Simulation summary

[linear response in LDA] K2Ba2Pt (space group R-3m): highest Stoner factor = 0.42
[linear response in LDA] Ta4CoC2 (space group Cmcm): highest Stoner factor = 0.78
[linear response in LDA] CaRh₃C (space group Pm-3m): highest Stoner factor = 0.58
[linear response in LDA] Hf₂NiAl₃ (space group R-3m): highest Stoner factor = 0.63
[linear response in LDA] LaMg₄Ni (space group P-62m): highest Stoner factor = 0.71
[linear response in LDA] ZrMoGe (space group Pnma): highest Stoner factor = 0.43
[linear response in LDA] Rh₃Te₈ (space group R-3): highest Stoner factor = 0.33
[linear response in LDA] rock-salt scandium monosulfide (space group Fm-3m): highest Stoner factor = 0.35